First-principles data

We ran r²SCAN on Na$_{2}$MgCl$_{4}$ (Cmmm) and found that its density is 2.093 g/cm³, its mean distance to the nearest neighbour is 2.593 Å, its lattice constant a is 8.028 Å, its lattice constant b is 11.10 Å, its lattice constant c is 3.778 Å and its mean distance from Na to its 6 nearest neighbours is 2.776 Å.
We ran HSE06 on Hf$_{2}$TiMnAl$_{3}$ (P6mm) (remark: doubtful) and found that its density of states within about 0.2 eV of the Fermi level is 0.274 states/eV per atom, its spin polarisation near the Fermi level is 44.31 % and its largest spin moment on one atom is 3.861 μB.
When cesium hexafluoroplatinate(IV) (Fm$\bar{3}$m) is calculated with PBEsol, the Poisson's ratio (Hill average) is 0.311, the longitudinal speed of sound in a polycrystal is 2.255 km/s, the transverse speed of sound in a polycrystal is 1.181 km/s and the elastic Debye temperature is 144.8 K.
When Cu$_{3}$Nb$_{2}$O$_{8}$ (P$\bar{1}$) is calculated with vdW-DF-cx (remark: not the ground state; doubtful: it includes the strain energy of another functional's geometry), the formation energy is -1.9 eV per atom.
When La$_{2}$SeO$_{5}$ (Aem2) is calculated with HSE06, the computed smallest direct gap is 5.015 eV.
We ran OFR2 on NiAs-type niobium monosulfide (P6$_{3}$/mmc) and found that its computed band gap is 0.0 eV.
When Sr2MnO4 (I4/mmm) (+2.4% biaxial strain in the (100) plane) is calculated with PBEsol (remark: not the ground state; without LO-TO splitting), the highest zone-center phonon is 530 cm⁻¹.
We ran r2SCAN+D3(BJ) on Pt$_{3}$TeS$_{2}$Se$_{3}$ (Cm) and found that its lattice constant a is 12.37 Å, its lattice constant b is 3.720 Å, its lattice constant c is 8.309 Å, its density is 8.888 g/cm³, its mean distance to the nearest neighbour is 2.471 Å and its β of the conventional cell is 97.90 °.
We ran vdW-DF-cx on germanium diselenide (P6$_{3}$mc) (-4.5% (0001) biaxial strain) and found that its density of states within about 0.2 eV of the Fermi level is 0.319 states/eV per atom, its energy relative to the unstrained cell is 35.72 meV/atom and its mean in-plane stress, positive in tension is -6.168 GPa.
We ran PBEsol on CaYSe$_{2}$ (P4/mmm) and found that its formation energy is -1.9 eV per atom.
We ran r2SCAN+D3(BJ) on boron monoselenide (R$\bar{3}$m) (+1% (0001) biaxial strain) (remark: doubtful: two programs disagree under rev-vdW-DF2) and found that its lattice constant c is 21.09 Å and its strain normal to the (0001) plane is -0.327 %.
In the lab, GeTe (R3m) shows an optical gap of 0.5 eV. We ran M06-SX on germanium telluride (P3m1) and found that its computed band gap is 0.0 eV.